LDA predicts that L10 iron platinum(110) (5.7 Å film) (remark: doubtful: it includes the strain energy of another functional's geometry) has a specific surface energy of 2.81 J m-2.
PBEsol gives substitutional copper on the nickel site in MoNiP (P-62m) (1 in 9) a density of states within about 0.4 eV of the Fermi energy of 0.658 states/eV per atom.
PBEsol predicts that the (111) surface of molybdenum (Mo) (6.3 Å film) has a specific surface energy of 3.46 J m-2. In the lab, Mo (Im-3m) shows a mean surface energy of 1.96 J/m² (solid at melting point).
PBE gives substitutional phosphorus on the selenium site in a sheet of Sb2SeTe2 (25% P) (remark: doubtful) a workfunction of 4.94 eV.
PBE+D3 gives cesium hexaiodostannate(IV) double perovskite(111) (7.0 Å film) (remark: doubtful: it includes the strain energy of another functional's geometry) a specific surface energy of 0.15 J m-2.
r2SCAN predicts that C3CaCd2N6(010) (C2/m) (5.3 Å film) has a computed electronic band gap of 2.71 eV.
RPBE predicts that Cu2NiSn (Cmcm) has a density of states within about 0.2 eV of the Fermi energy of 0.464 states/eV per atom.
r2SCAN gives the (110) surface of B19 TiAu (Pmma) (4.9 Å film) (remark: doubtful) a workfunction of 4.54 eV.
HSE06+D3(BJ) gives a neutral F interstitial in Ga2AlP3 (P3m1) (24-atom cell) a computed largest energy gap near the Fermi level of 2.265 eV and a computed energy gap between occupied and unoccupied states of 0.000 eV.
PBEsol gives substitutional chlorine on the oxygen site (site 2 of 3) in HgMg3O6Zn2 (C2) (1 in 18) a computed largest energy gap near the Fermi level of 0.950 eV and a computed energy gap between occupied and unoccupied states of 0.000 eV.
HSE06 gives a freestanding sheet of HfSSe (P3m1) (3 layers) (remark: doubtful) an electron affinity of 4.91 eV.
PBEsol gives 3C-carborundum a lattice parameter along the a axis of 4.359 Å. Experiment gives SiC (F-43m) a = 4.36 Å (β, cubic, 300 K).
r2SCAN+D3(BJ) predicts that substitutional antimony on the selenium site (site 3 of 3) in SSe7Sn4 (P3m1) (1 in 21) has a substitutional energy of 1.92 eV.
PBE+D3(BJ) predicts that Hf3S4Se2 (Cm) (remark: doubtful) has an electron effective mass of 0.52 m_e.
PBE+rVV10L gives AlAsInP (R3m) (remark: doubtful: it includes the strain energy of another functional's geometry) a formation energy of -0.30 eV per atom.
MACE-MPA-0+D3(BJ) (machine-learned potential) gives Br4Cl4HfZr (P2) a formation energy of -1.89 eV per atom.
PBE gives AlCsS2 (Fd-3m) a V/N of 33.2 Å3/atom.
PBEsol gives substitutional manganese on the ruthenium site in löllingite-type ruthenium diarsenide (1 in 8) a maximum site-projected spin moment of 1.203 μB.
PBEsol gives Ge2MoSi4W2(100) (Fmm2) (6.9 Å film) a density of states within about 0.2 eV of the Fermi energy of 0.738 states/eV per atom.
PBEsol gives C2SiZr(10-10) (P63mc) (11.5 Å film) an avg. NN distance rNN of 1.933 Å, a distance between the top and bottom atomic planes of the slab of 11.13 Å and a min. internuclear distance of 1.792 Å.
r2SCAN gives Mo substituting for Ti in TiSb2 (I4/mcm) (1 in 8) a lattice parameter along the a axis of 6.683 Å, a lattice constant c of 5.802 Å, a ⟨dNN⟩ (dopant site, 10-fold coordination) of 2.902 Å and a change in cell volume per atom of -0.511 %.
r2SCAN gives substitutional oxygen on the nitrogen site in CNNbTa (P3m1) (25% O) a lattice parameter along the a axis of 2.994 Å, a lattice constant c of 5.760 Å, a ⟨dNN⟩ (dopant site, 6-fold coordination) of 2.287 Å and a change in cell volume per atom of 0.141 %.
PBE gives As4CdGa4Se(11-20) (R3m) (8.2 Å film) a specific surface energy of 0.46 J m-2.
PBEsol gives the (11-20) surface of CoCu (P-6m2) (7.4 Å film) a specific surface energy of 2.34 J m-2.
PBE predicts that C2SiTi(11-20) (P63mc) (6.4 Å film) (remark: doubtful: it includes the strain energy of another functional's geometry) has a specific surface energy of 1.97 J m-2.
HSE06@PBE gives GeHf2O8Si (I-4) a computed largest energy gap near the Fermi level of 6.529 eV and a computed energy gap between occupied and unoccupied states of 6.529 eV.
optB88-vdW predicts that B1 zinc monoselenide has a computed electronic band gap of 0.00 eV. Measurements on ZnSe (F-43m) find a band gap of 2.7 eV (bulk).
PBE predicts that the (110) surface of vacancy-ordered double perovskite caesium hexachloroplumbate(IV) (15.3 Å film) has an electron affinity of 5.82 eV.
PET-OMat-S (machine-learned potential) gives substitutional germanium on the tin site in ζ′-Au5Sn (1 in 4) a substitutional energy of 0.51 eV.
rev-vdW-DF2 predicts that a freestanding sheet of BiGeSbTe4 (R3m) (2 layers) has a computed direct gap Eg,dir of 0.490 eV. In the lab, bulk BiGeSbTe4 (trigonal, R-3m) shows a band gap of 0.2 eV.
r2SCAN predicts that the (10-10) surface of wurtzite AlP (P63mc) (13.4 Å film) has an ionisation energy of 5.91 eV.
LDA gives KO6SnTiZr (Cm) a V/N of 19.1 Å3/atom.